Calculated properties

Formula, Case, Theory, Remark, Result
bare Rh(111), "reaction AlCl3 → AlCl2* + Cl* (dissociative adsorption), 0.99 nm² cell", rev-vdW-DF2//r2SCAN+rVV10, not checked against measurements; its electronic state is in doubt; r2SCAN+rVV10's magnetism here may be an artefact, "adsorption energy before reaction (negative if bound) -2.10 eV; reaction energy (from the separated reactants to the product) -2.21 eV; reaction energy (from the separated reactants to the product, at the best site found) -2.34 eV"
(110) MgF2 surface, "ligand transfer F* + Al(CH3)3 → CH3* + AlF(CH3)2, which hands CH3 to a top Mg atom (originally bonded to 5 F), 1.58 nm² surface cell", ωB97M-V//r2SCAN+rVV10, not checked against measurements, adsorption energy before reaction (negative if bound) -1.40 eV; reaction energy (from the separated reactants to the separated products) 1.38 eV
α-cristobalite SiO2(101) with 4.9 single silanols per nm², "reaction O-SiHCl2* + H2O → O-SiHCl(OH)* + HCl (co-reactant's ligand exchange; following O-H* + SiHCl3 → O-SiHCl2* + HCl; the grafted Si is bonded to one O of the surface), 1.63 nm² cell", ωB97M-V//r2SCAN+rVV10, not checked against measurements, "adsorption energy before reaction (negative if bound) -0.59 eV; reaction energy (from the separated reactants to the separated products) -0.39 eV; reaction energy (from the separated reactants to the adsorbed products, before desorption) -0.65 eV; desorption energy of the gaseous product 0.27 eV"
chlorine-terminated Si(001)-2×1 surface with SB steps in the rebonded configuration, "reaction Ge2H6(g) + Cl* → GeH3* + GeH3Cl(g) (exchange with a surface group; the two bonds swap partners) at a surface Si atom that is rebonded to a step, 4.73 nm² surface cell", HSE06-D3(BJ)//r2SCAN+rVV10 with a ωB97M-V cluster correction, not checked against measurements, adsorption energy before reaction (negative if bound) -0.40 eV
bare rutile TiO2(110), "reaction SiMe3(NMe2) → SiMe3* + NMe2* (dissociative adsorption), 1.15 nm² cell", HSE06-D3(BJ)//r2SCAN+rVV10, not checked against measurements; sensitive to the slab's thickness, adsorption energy before reaction (negative if bound) -1.32 eV; reaction energy (from the separated reactants to the product) -2.26 eV
hydroxylated wz-ZnO(0001) with 5.6 bridging OH per nm², "reaction O-H* + SiMe3(NMe2) → O-SiMe3* + HNMe2 (first ligand exchange), 1.08 nm² surface cell", rev-vdW-DF2//r2SCAN+rVV10, not checked against measurements; a more strongly bound state lies off this path; the polar slab has an unscreened field, adsorption energy before reaction (negative if bound) -0.63 eV
otherwise H-terminated Ge(110), "reaction AsH2C(CH3)3(g) → AsHC(CH3)3* + H* (dissociative adsorption) at two bonded surface atoms (bare Ge and bare Ge), 1.36 nm² surface cell", r2SCAN+rVV10, not checked against measurements, adsorption energy before reaction (negative if bound) -1.09 eV; reaction energy (from the separated reactants to the product) -1.64 eV
pristine monoclinic ZrO2(-111), "etch step CHF3(g) → CHF2 (on 1 O and 1 Zr) + F (on 2 Zr) (CHF3 breaking its C-F bond), 1.33 nm² surface cell", ωB97M-V//r2SCAN+rVV10, not checked against measurements, adsorption energy before reaction (negative if bound) -0.74 eV; reaction energy (from the separated reactants to the product) -2.51 eV
bare Ru(0001) facet, "reaction AlMe3 → AlMe2* + Me* (dissociative adsorption), 1.01 nm² surface cell", RPBE//r2SCAN+rVV10, not checked against measurements, adsorption energy before reaction (negative if bound) -0.29 eV; reaction energy (from the separated reactants to the product) -0.77 eV
otherwise hydrogen-covered silicon (001)-(2×1) surface, "reaction Si3H8(g) → SiH(SiH3)2* + H* (dissociative adsorption; SiH(SiH3)2 goes to the Ge atom and H to the Si atom) at the two atoms of one dimer (bare Si and bare Ge), 2.36 nm² surface cell", rev-vdW-DF2//r2SCAN+rVV10, not checked against measurements, adsorption energy before reaction (negative if bound) -0.60 eV; reaction energy (from the separated reactants to the product) -2.15 eV
β-Si3N4(0001) with surface group densities of 6.0 nm⁻² for NH2 and 6.0 nm⁻² for NH, "etch step (*N)2(*NH)SiF + PF5(g) → (*N)2SiF2···*NH(PF4) (PF5 adding across the Si-N back bond (to *NH)), 1.50 nm² surface cell", HSE06-D3(BJ)//r2SCAN+rVV10, not checked against measurements, adsorption energy before reaction (negative if bound) -0.43 eV
pristine monoclinic HfO2(-111), "ligand transfer O* + Hacac → O-H* + acac*, which hands acac to a top Hf atom (originally bonded to 6 O), 1.31 nm² surface cell", r2SCAN+rVV10, not checked against measurements, "adsorption energy before reaction (negative if bound) -1.78 eV; reaction energy (from the separated reactants to the product) -2.63 eV; reaction energy (from the separated reactants to the product, in the surface's lowest form found) -2.87 eV"
bare a-InGaZnO4, "etch step CF3I(g) → CF3 (on 1 O) + I (on 2 Zn) (CF3I breaking its C-I bond), 1.16 nm² surface cell", r2SCAN+rVV10, not checked against measurements; one patch of a glass that a learned potential made, adsorption energy before reaction (negative if bound) -1.06 eV; reaction energy (from the separated reactants to the product) -3.02 eV
β-Ga2O3(010) slab with a fluorinated surface holding 11.6 F per nm², "ligand transfer F* + Al(CH3)3 → CH3* + AlF(CH3)2, which hands CH3 to a top Ga atom (originally bonded to 3 F and 2 O), 1.37 nm² surface cell", rev-vdW-DF2//r2SCAN+rVV10, "not checked against measurements; a ligand has nearly transferred in the adsorbed state; the surface is metastable, as it has a lower form", adsorption energy before reaction (negative if bound) -2.13 eV
"fluorinated α-Al2O3(0001), with 15.3 bridging F per nm²", "etch step *AlF3 + HF(g) → *AlF3-F + H (on 1 O) (HF splitting its H-F bond), 1.37 nm² surface cell", r2SCAN+rVV10, not checked against measurements, adsorption energy before reaction (negative if bound) -0.16 eV
clean InP(110) surface, "reaction SiH4(g) → SiH3* + H* (dissociative adsorption; SiH3 goes to the P atom and H to the In atom) at two bonded surface atoms (bare In and bare P), 1.47 nm² supercell", r2SCAN+rVV10, not checked against measurements, adsorption energy before reaction (negative if bound) -0.36 eV; reaction energy (from the separated reactants to the product) -0.74 eV